First-principles data

Calculations on YPd2Ge2 [I4/mmm] (-0.5% uniaxial strain along [100]) with r²SCAN yield an electronic density of states near the Fermi level (within about 0.2 eV) of 0.483 states/eV per atom, a total energy per atom referenced to zero strain of 0.217 meV atom⁻¹ and a σ (uniaxial, tension positive) of -0.531 GPa. With vdW-DF2, we obtain for NiAu2In [P4/mmm] (remark: doubtful: it relaxed to a cell whose proportions differ from the given one's by over 8%) an average volume per atom of 20.1 A^3/atom. Calculations on In2Zn2MgSe6 [P1] (under biaxial strain of +2% in the (100) plane) with r²SCAN yield a frequency of the lowest Γ-point optical mode (negative values denote imaginary frequencies) of 47.20 cm^-1. Calculations on Zn2TiSb [P4/mmm] with PBEsol yield an average volume per atom of 16.7 A^3/atom. With PET-OMat-S (machine-learned potential), we obtain for BSiPN4 [R3] a VRH shear modulus G of 94.36 GPa, a Hill-averaged Young's modulus of 245.5 GPa, a C11 of 439.6 GPa, a C12 of 112.1 GPa, a C13 of 100.4 GPa and a C33 of 355.0 GPa. With PBEsol, we obtain for MgCaS2 [P4/mmm] (under biaxial strain of +2.4% in the (001) plane) an average volume per atom of 20.9 A^3/atom. With PET-OMAD-S (machine-learned potential), we obtain for MgPtGa3 [I4mm] a bulk modulus of 82 GPa. With r²SCAN, we obtain for Pb2TlCsCl6 [R3] a frequency of the lowest Γ-point optical mode (negative values denote imaginary frequencies) of 31.25 cm^-1. Calculations on ordered Cs0.5K0.5LiSe [P4mm] with TASK yield a calculated VBM–CBM gap of 4.86 eV. With r²SCAN, we obtain for NiWTi2 [P4/mmm] an average volume per atom of 14.7 A^3/atom. Calculations on ordered Mg0.8Zn0.2O [I4/m] (under biaxial strain of +1% in the (100) plane) with r²SCAN yield an average κL at 300 K of 17.47 W m⁻¹ K⁻¹, a phonon thermal conductivity perpendicular to the c-axis at 300 K of 17.59 W m⁻¹ K⁻¹, a c-axis phonon thermal conductivity κph at T = 300 K of 17.24 W m⁻¹ K⁻¹ and an isotopically pure lattice thermal conductivity κ_pure at 300 K, averaged over x, y and z of 17.98 W m⁻¹ K⁻¹. Calculations on SnGa2CdAs4 [I-42m] with HSE06 yield a directional harmonic mean hole mass ⟨1/mh*⟩⁻¹ of 0.084 mₑ.